DFT results

Formula & Space group & Case & Method & Result \\
\hline
Heusler Ni2ZrIn & Fm-3m & - & r2SCAN & real part of the relative permittivity at 633 nm 0.86; imaginary permittivity ε″ at 633 nm 15 \\
orthorhombic HfPdKF$_{7}$ & Pnna, No. 52 & - & r2SCAN & C11 137 GPa; C12 5.7 GPa; C13 45.2 GPa; C22 98.2 GPa; C23 6.9 GPa; C33 68.9 GPa \\
TaNi6In & P4/mmm & - & r2SCAN & 5d-projected electron count per Ta site in the occupied bands 4.1; occupied Ta 5d band center relative to the Fermi level -3.63 eV; 3d-projected electron count per Ni site in the occupied bands 8.9; occupied Ni 3d band center relative to the Fermi level -2.07 eV; 5s-projected electron count per In site in the occupied bands 1.3; occupied In 5s band center relative to the Fermi level -6.83 eV \\
rhombohedral MnSrF$_{6}$ & R-3, No. 148 & - & r2SCAN+U & average Bader volume of Sr 17.7 Å3; average Bader volume of Mn 6.1 Å3; average Bader volume of F 15.3 Å3 \\
cubic CoMn$_{2}$Cr & Fm-3m, No. 225 & - & r2SCAN & net magnetization 1.25 μ_B/atom \\
NaSrNpBr6 & P-31c & - & r2SCAN+rVV10 & VB1–VB2 splitting in the spin channel of the VBM 0.00 eV; absolute energy difference between the majority- and minority-spin VBMs 1.99 eV \\
hexagonal Al$_{6}$Ga$_{2}$Ir & P-62m, No. 189 & - & r2SCAN & intraband plasma frequency 6.58 eV; root-mean-square Fermi velocity 10.5 ×10⁵ m/s; bulk resistivity × electron mean free path 12.4 ×10⁻¹⁶ Ω m²; smallest intraband plasma frequency 5.17 eV; largest principal value of ω$_{p}$ 8.74 eV; best-axis ρλ 7.30 ×10⁻¹⁶ Ω m² \\
hexagonal AlMo$_{4}$GeC$_{2}$ & P-6m2, No. 187 & - & r2SCAN & average volume per atom 13.3 Å3/atom \\
rhombohedral Pd$_{6}$La$_{2}$GeB & R-3m, No. 166 & - & r2SCAN & average volume per atom 18.4 Å3/atom \\
tetragonal MnAgOTe & P4/nmm, No. 129 & - & r2SCAN & intraband plasma frequency 3.61 eV; root-mean-square Fermi velocity 6.70 ×10⁵ m/s; bulk resistivity × electron mean free path 27.4 ×10⁻¹⁶ Ω m²; smallest intraband plasma frequency 0.11 eV; largest principal value of ω$_{p}$ 4.42 eV; best-axis ρλ 18.3 ×10⁻¹⁶ Ω m² \\
monoclinic Au$_{6}$Ag$_{2}$Sb & C2/m, No. 12 & - & r2SCAN & heat of formation 0.05 eV/atom \\
hexagonal GaCdDy & P-62m, No. 189 & - & r2SCAN & intraband plasma frequency 1.75 eV; root-mean-square Fermi velocity 4.63 ×10⁵ m/s; bulk resistivity × electron mean free path 79.1 ×10⁻¹⁶ Ω m²; smallest intraband plasma frequency 1.24 eV; largest principal value of ω$_{p}$ 2.46 eV; best-axis ρλ 41.4 ×10⁻¹⁶ Ω m² \\
MgTiNi$_{2}$Sb$_{2}$ & I-42d, #122 & - & r2SCAN shifted to the HSE06 gap & calculated absorption edge offset above E$_{g}$ 0.54 eV; photon energy hν at the 10 per micron onset of direct absorption 1.29 eV; linear absorption coefficient (direct transitions, 589 nm) 46 per μm; photovoltaic efficiency limit of a 0.5 μm film from direct optical transitions 11.1 % \\
TaNbNiPd & P4mm & - & r2SCAN & optical reflectivity R at 450 nm 59 %; optical reflectivity R at 550 nm 60 %; optical reflectivity R at 633 nm 57 %; optical reflectivity R at 650 nm 57 % \\
Cs3Pa2UAs6 & C2/m & - & HSE06 & calculated VBM–CBM gap 1.17 eV \\
monoclinic Dy$_{2}$PmTl$_{3}$S$_{6}$ & C2/m, No. 12 & - & r2SCAN+rVV10 & density-of-states mass of conduction electrons 3.6 m_e; 300 K effective density of conduction-band states N$_{C}$ 1.7e+20 cm^-3; ΔE to next CB 0.00 eV; effective hole mass 0.36 m_e; density-of-states mass m$_{d}$* for holes 0.39 m_e; N$_{v}$ at 300 K 6.1e+18 cm^-3 \\
Sr2CdBiAs & Cmc21 & - & r2SCAN+rVV10 shifted to the HSE06 gap & long-wavelength index of refraction 3.28; high-frequency dielectric constant 10.8; refractive index at 589 nm 3.98; optical birefringence (λ → ∞) 0.139; birefringence Δn at 589 nm 0.357; photon energy hν at the 1 per micron onset of direct absorption 1.02 eV \\
tetragonal BiIrCa$_{2}$N & P4/mmm, No. 123 & - & r2SCAN & L* 75; a* 1; b* 5; C* value in CIELAB color space 5 \\
tetragonal In$_{2}$BeS$_{4}$ & I-42m, No. 121 & - & r2SCAN shifted to the HSE06 gap & n$_{⊥c}$ (λ = 589 nm) 2.45; c-axis refractive index at 589 nm 2.48 \\
orthorhombic Ir$_{2}$NiMo & Pmmn, No. 59 & - & r2SCAN & imaginary dielectric function ε$_{2}$ (interband only) at 0.5 eV 74; imaginary dielectric function ε$_{2}$ (interband only) at 0.75 eV 56; imaginary dielectric function ε$_{2}$ (interband only) at 1 eV 57; imaginary dielectric function ε$_{2}$ (interband only) at 1.25 eV 42; imaginary dielectric function ε$_{2}$ (interband only) at 1.5 eV 42; imaginary dielectric function ε$_{2}$ (interband only) at 2 eV 42 \\
monoclinic SnAl$_{2}$Cl$_{8}$ & C2/c, No. 15 & tin-119 Mössbauer spectra & r2SCAN+rVV10 & Sn isomer shift relative to CaSnO$_{3}$ or SnO$_{2}$ 4.36 mm/s; tin quadrupole splitting Δ -0.18 mm/s; Sn-site V$_{zz}$ 2.16 ×10²¹ V/m²; quadrupole asymmetry parameter for tin 0.06 \\
Pb2Cu2Cl7 & C2/m & - & r2SCAN+U+rVV10 & barycentre of the filled part of the Cl 3p band referenced to the valence band edge E$_{v}$ -2.26 eV \\
Pd14AgSn & P4/mmm & - & r2SCAN & 5p-projected electron count per Sn site in the occupied bands 2.4; occupied Sn 5p band center relative to the Fermi level -4.24 eV \\
tetragonal Ag$_{2}$SrF$_{8}$ & I-4, No. 82 & - & r2SCAN & electron effective mass in the ab plane 12 m_e \\